rhombohedral Mg2SnGeO6 in R3, ε_biax = +1% in the (11-20) plane; HSE06@PBE; calculated electronic band gap 3.66 eV
PbTi2SnO6 in P4/mmm; PBEsol; average volume per atom 11.9 A^3/atom
NbW2Mo3S6Se6 in P-62m, -1.5% uniaxial strain along [0001]; rev-vdW-DF2; a-axis length 5.660 Å; lattice constant c 12.35 Å; theoretical density 6.859 g/cm³; average nearest-neighbor distance ⟨dNN⟩ 2.479 Å; minimum first-shell distance around W 2.424 Å; maximum distance from W to its first-shell neighbors 2.424 Å
Ru2Ge3 in P-4c2, +1.5% biaxial strain in the (001) plane, other dimensions held; mBJ (remark: doubtful: the gap is so narrow that the bands may be inverted); me* 2.04 m_0
Ta4NbWCN5 in Pm, +0.75% uniaxial strain along [010]; SevenNet-0 (machine-learned potential); average volume per atom 11.5 A^3/atom
rhombohedral ordered Mg0.2Zn0.8O in R3m, ε_biax = -1.5% in the (0001) plane; rigid-ion Morse (force field); average volume per atom 11.5 A^3/atom
MgZnO2 in R-3m, +3.6% shear strain between [11-20] and [1-100]; CHGNet 0.3.0 (machine-learned potential); elastic strain energy 2.778 meV atom⁻¹; shear stress 2.405 GPa
gamma-Ge3N4 in Fd-3m; PBE+D3(BJ); calculated electronic band gap 1.91 eV